DFT results

Formula  Symmetry  Case  Functional  Remark  Result
Hf(NEtMe)4 adsorbed on Si(100)-(2×1), with one H on each dimer atom  -  non-dissociative adsorption, θ = 0.42 nm⁻²  rev-vdW-DF2//r2SCAN+rVV10  not checked against measurements  adsorption energy (negative if bound) -0.68 eV
sinoite (Si₂N₂O)  -  C dopant on a N site, charge 0, spin 1/2, about C1 symmetry, nucleus: N with 3 Si at 1.72 to 1.73 Å, 2.82 Å from the atom with the most spin  HSE06  -  net p spin on the atom (in its PAW sphere) 0.019 electrons
TiN(111) with a full O layer on the sites of the next N layer and one third of the O terminated by H, versus amorphous SiO₂ (4.1 OH/nm²)  -  initial uptake of MoO2Br2 with no inhibitor, precursor supplied at 10 Pa  transition-state theory on optB88-vdW//r2SCAN+rVV10 (no better than guessing on published processes)  r2SCAN+rVV10 missed its lab check on sticking probabilities; first steps on ideal surfaces, not a film's selectivity; one patch of a glass that a learned potential made; the limits are for a further step that takes 1 s or no time; the slab has a lower form; this approach missed its lab check on selectivity; uptake on oxidised TiN may be too low  lower limit of log10 of the uptake rate on oxidised TiN over that on SiO2 (250 °C) 0.1; lower limit of log10 of the uptake rate on oxidised TiN over that on SiO2 (400 °C) 0.1; lower limit of log10 of the uptake rate on oxidised TiN over that on SiO2 (550 °C) 0.1; upper limit of log10 of the uptake rate on oxidised TiN over that on SiO2 (250 °C) 5.2; upper limit of log10 of the uptake rate on oxidised TiN over that on SiO2 (400 °C) 5.1; upper limit of log10 of the uptake rate on oxidised TiN over that on SiO2 (550 °C) 5.1
clean Si-Co-Si trilayer-terminated CoSi₂(111)  -  F atom (bonded to Si of the surface) of reacted CF2 (split into CF (on Co and Si) and F (on Si)), coverage 0.91 × 10¹⁴ cm⁻²  RPBE ΔSCF on r2SCAN+rVV10 geometries  its lab check passed, but had no case like this; other products may be lower  core-level F 1s binding energy (from the Fermi level, calibrated to one measured line) 685.09 eV
OH-terminated amorphous HfO₂ (6.7 OH nm⁻²)  -  bis(ethylcyclopentadienyl)ruthenium adsorbed on a full inhibitor layer of trimethoxy(propyl)silane (bound by Si(nPr)(OMe)3 + H* → SiC5H13O2* + CH4O; 2.5 per nm²), less one molecule per cell,, 1.19 nm² supercell  transition-state theory on r2SCAN+rVV10  not checked against measurements; one patch of a glass that a learned potential made; with estimated vibrations  Arrhenius activation energy of molecular desorption (250 °C) 0.90 eV; log10 of the prefactor of molecular desorption in s⁻¹ (250 °C) 18.2; log10 of the rate constant of molecular desorption in s⁻¹ (150 °C) 7.5; log10 of the rate constant of molecular desorption in s⁻¹ (250 °C) 9.5; log10 of the rate constant of molecular desorption in s⁻¹ (350 °C) 10.9
Ga_i in CDO (SiCOH), CH3/Si = 2/3  -  E_F at midgap  r2SCAN+rVV10 on r2SCAN geometries  not checked against measurements; the glass is a bond-switching model  most stable charge state 1 e
cyclo-C(CH₂CH₃)CH₂CH₂CHCHCH adsorption structure on Mo(321)  -  -  rev-vdW-DF2  -  shortest bond from adsorbate C to surface Mo 2.22 Å; shortest bond from adsorbate H to surface Mo 2.06 Å; longest C-C bond length within the adsorbate 1.54 Å; C-H bond length within the adsorbate 1.15 Å
an adlayer of acac on Ni/Si-terminated NiSi(111)  -  1.16 nm² cell, acac: acetylacetonate  r2SCAN+rVV10//rev-vdW-DF2  not checked against measurements; lies above a mixture of thinner and denser layers in rev-vdW-DF2  mean formation energy per adsorbate (3.5 per nm², against CH4(g), H2O(g) and H2(g)) 4.44 eV
rhombohedral Sr₂Au₆Ga₃  No. 167  crystal structure from r2SCAN  r2SCAN+SOC + Boltzmann transport with a constant relaxation time  the same calculation in r2SCAN missed its lab check on Hall coefficients for a constant mean free path  ordinary weak-field Hall coefficient at 295 K (negative if electron-like) (field along a) -13.9 ×10⁻¹⁰ m³/C; ordinary weak-field Hall coefficient at 295 K (negative if electron-like) (field along c) -3.42 ×10⁻¹⁰ m³/C; ordinary weak-field Hall coefficient at 295 K (negative if electron-like) (averaged over directions) -10.4 ×10⁻¹⁰ m³/C
C  Fd-3m  Ce on C's site, with the pure elements as reservoirs  r2SCAN with HSE06 band edges  not converged with the cell's size; not checked against measurements  formation energy with Fermi level in mid gap 17.54 eV; most stable charge with Fermi level in mid gap 0.00 e
gaseous Se(OMe)⁺  -  triplet, cation of: methoxoselenium  B2GP-PLYP-D3(BJ)//ωB97X-D3(BJ)  the singlet is spin-contaminated, so the true gap is probably about twice this  electronic energy of the singlet relative to the triplet 0.30 eV
monoclinic ordered Hf₀.₅Zr₀.₅O₂  No. 7  W dopant on a Hf site, net magnetization 3 μB (q = -1), 2 μB (q = -2)  DD-r2SCAN  one charge is never the lowest (negative U); the host also self-traps holes; such values missed their lab check  emission width at 0 K (hole capture at charge -2) 0.51 eV
vacancy-compensated Pb-doped Hf₀.₅Zr₀.₅O₂ (monoclinic, P21/c) with 3.12% Pb on cation sites and 1.56% vacancies on O sites  -  fully relaxed, single Zr₁₆Hf₁₅PbO₆₃ SQS  PBEsol  not checked against measurements  shortest edge of the pseudocubic cell 5.106 Å; middle edge of the pseudocubic cell 5.215 Å; longest edge of the pseudocubic cell 5.282 Å
W  -  substitutional Ta  PBEsol  this method missed its lab check  relaxation volume 1.6 Å³; slope of the formation energy with tensile biaxial strain in the (110) plane -37 meV/%; slope of the formation energy with tensile strain under uniaxial stress along [100] -14 meV/%
MeOH adsorbed on fluorinated bixbyite Y2O3(111), with 3.1 bridging F per nm²  -  non-dissociative adsorption, θ = 0.52 nm⁻²  r2SCAN+rVV10  -  net Bader charge on the adsorbate -0.01 e; vacuum level shift on adsorption -0.14 eV
La7Pt3  P63mc  r2SCAN structure  r2SCAN+SOC + Boltzmann transport with a constant mean free path  the same calculation in r2SCAN missed its lab check; the mean Hall coefficient's sign depends on the scattering that is assumed  ordinary weak-field Hall coefficient at 295 K (negative if electron-like) (field along a) 6.55 ×10⁻¹⁰ m³/C; ordinary weak-field Hall coefficient at 295 K (negative if electron-like) (field along c) 1.59 ×10⁻¹⁰ m³/C; ordinary weak-field Hall coefficient at 295 K (negative if electron-like) (averaged over directions) 4.90 ×10⁻¹⁰ m³/C
decomposition of chemisorbed or physisorbed CH₂CHCH₂ to surface-bound CH₂CHCH and H on Al/Ir-terminated IrAl(110)  -  -  RPBE//rev-vdW-DF2  not checked against measurements  reaction energy (each species adsorbed separately) 0.29 eV
gas-phase electron–TiF(NH₂) collision process yielding the Ti(NH₂)⁺ fragment ion, a neutral F atom and 2 free electrons  -  -  CCSD(T)//ωB97X-D3(BJ)  not checked against measurements  thermochemical threshold energy at 0 K 12.93 eV
ZnO  -  Sb dopant on a Zn site, charge state +3, free-carrier scattering neglected, defect concentration 1 × 10²⁰ cm⁻³, directionally averaged  HSE06 (partly with r2SCAN force constants) + T-matrix and Boltzmann transport  the same calculation in r2SCAN missed its lab check on dopants that give free carriers; the defect's scattering is probably a little low; the change in the bonds probably reaches beyond the atoms calculated  reduction of the lattice thermal conductivity at 300 K 49 %; added thermal resistivity at 300 K 18 m K/kW
tetragonal LaNi₂Sn₂  No. 139  crystal structure from r2SCAN  LAK + Boltzmann transport with a constant mean free path  the same calculation in r2SCAN missed its lab check  ordinary weak-field Hall coefficient at 295 K (negative if electron-like) (field along a) 2.42 ×10⁻¹⁰ m³/C; ordinary weak-field Hall coefficient at 295 K (negative if electron-like) (field along c) 0.224 ×10⁻¹⁰ m³/C; ordinary weak-field Hall coefficient at 295 K (negative if electron-like) (averaged over directions) 1.69 ×10⁻¹⁰ m³/C
an isolated pair of neutral Sr and Bi atoms  -  lowest electronic state found  scalar-relativistic r2SCAN  -  energy of the next electron configuration found above the lowest (1.3 Å apart) 0.05 eV; energy of the next electron configuration found above the lowest (1.4 Å apart) 0.41 eV; energy of the next electron configuration found above the lowest (1.5 Å apart) 0.82 eV; energy of the next electron configuration found above the lowest (2.2 Å apart) 0.93 eV; energy of the next electron configuration found above the lowest (2.4 Å apart) 0.26 eV; energy of the next electron configuration found above the lowest (2.6 Å apart) 0.25 eV
gas-phase reaction MnI3 → MnI2 + I  -  -  PBE0-D3(BJ)  -  bond dissociation enthalpy at 298 K 91.1 kJ/mol; reaction entropy at 298 K and 1 bar 102 J/(mol K)
unmodified copper (111)  -  ordered monolayer of the phosphonic acid C6H7O3P (R-PO(OH)2 → RPO3H* + ½ H2, R = phenyl), 3.64 molecules per square nanometre, with 1 in the computational cell  rev-vdW-DF2  this kind of calculation missed its lab check; such tilts were far too large  tilt of the tails from the surface normal 43 degrees
gaseous AsH2(NCO)  -  name: (isocyanato)arsine  B2GP-PLYP-D3(BJ)//ωB97X-D3(BJ)  not checked against measurements  vertical ionization energy 10.04 eV; adiabatic ionization energy 9.56 eV; adiabatic electron affinity 0.67 eV; anion vertical detachment energy 2.58 eV
isolated Cu adatom on Co(0001) with 25% Zr in the top layer  -  -  r2SCAN+rVV10  this method missed its lab check on metal adatoms; the added element's arrangement is assumed  adsorption energy from the free atom (negative if bound) -3.890 eV
non-crystalline Si₃N₄ with 4.3 surface NH₂ and 4.3 surface NH per square nanometer  -  acetic acid adsorbed, 1.16 nm² supercell  transition-state theory on optB88-vdW//r2SCAN+rVV10  not checked against measurements; one patch of a glass that a learned potential made; the slab has a lower form  Arrhenius activation energy of molecular desorption (250 °C) 0.97 eV; log10 of the rate constant of molecular desorption in s⁻¹ (150 °C) 6.6; log10 of the rate constant of molecular desorption in s⁻¹ (250 °C) 8.9; log10 of the rate constant of molecular desorption in s⁻¹ (350 °C) 10.3; log10 of the rate constant of molecular desorption in s⁻¹ (450 °C) 11.4
the reaction Ti(CH3)Cl3* → Ti(CH3)Cl2* + Cl* on Si-terminated C54-TiSi2(111)  -  -  harmonic transition-state theory on RPBE//rev-vdW-DF2  -  log10 of the forward rate constant in s⁻¹ (200 °C) 3.6; log10 of the forward rate constant in s⁻¹ (300 °C) 5.2; log10 of the forward rate constant in s⁻¹ (400 °C) 6.4; log10 of the reaction probability per collision from the gas (300 °C) -14.1
orthorhombic TiSi  No. 62  Ti randomly substituted for Si, c = 6.2/100 per lattice site, or 12% relative to Si sites only, static ions, directional average  PBEsol + Kubo-Greenwood  not checked against measurements; may be somewhat high, as the method gives the perfect crystal a resistivity too; the host has few or slow carriers, so it may be off severalfold; run without spin, though such a defect may be magnetic  residual resistivity 169 μΩ cm; residual resistivity per defect concentration 27 μΩ cm per % of sites
cubic Na₂CdPb  No. 216  crystal structure from r2SCAN  LAK  -  mean Fermi velocity 7.74 ×10⁵ m/s
amorphous indium gallium zinc oxide with an atomic ratio of In:Ga:Zn = 3:1:2  -  O atom (bonded to 2 In and 1 Zn; to 2 In and 2 Zn without the defect; 3.08 Å from the defect) at an O vacancy (charge +2; the missing O was bonded to 2 In and 1 Ga; nearest metals In at 2.2 Å, In at 2.5 Å, Ga at 3.0 Å, Ga at 3.1 Å and In at 3.3 Å)  HSE06 on r2SCAN geometries  such values missed their lab check; a learned potential made the glass; includes a lasting rearrangement of the glass; the sign means little, as η is near 1  quadrupole coupling C_Q of ¹⁷O -4.40 MHz
amorphous indium gallium zinc oxide with an atomic ratio of In:Ga:Zn = 1:2:1  -  metal with a share of the trapped electrons at an O vacancy (charge 0)  LAK ΔSCF on r2SCAN geometries  not checked against measurements; a learned potential made the glass; some sites include a lasting rearrangement of the glass  core-level Ga 2p binding-energy shift (relative to its element's mean in the defect-free film, mean over 19 sites where that is Ga) -0.35 eV; core-level Ga 2p binding-energy shift (relative to its element's mean in the defect-free film, lowest of 19 sites where that is Ga) -0.81 eV; core-level Ga 2p binding-energy shift (relative to its element's mean in the defect-free film, highest of 19 sites where that is Ga) 0.05 eV; scatter (1σ) of the core-level Ga 2p binding-energy shift (over 19 sites where that is Ga) 0.27 eV; core-level In 3d binding-energy shift (relative to its element's mean in the defect-free film, mean over 11 sites where that is In) -0.43 eV; core-level In 3d binding-energy shift (relative to its element's mean in the defect-free film, lowest of 11 sites where that is In) -1.00 eV
monoclinic ZrO2  P21/c  interstitial N, charge +3  r2SCAN  -  Bader charge of O (one atom 2.9 Å from the defect's centre) -1.35 e; Bader charge of Zr (mean over 2 atoms 3.0 Å from the defect's centre) 2.64 e; Bader charge of O (mean over 2 atoms 3.1 Å from the defect's centre) -1.33 e; Bader charge of O (one atom 3.2 Å from the defect's centre) -1.35 e; Bader charge of Zr (one atom 3.3 Å from the defect's centre) 2.66 e; Bader charge of O (one atom 3.3 Å from the defect's centre) -1.35 e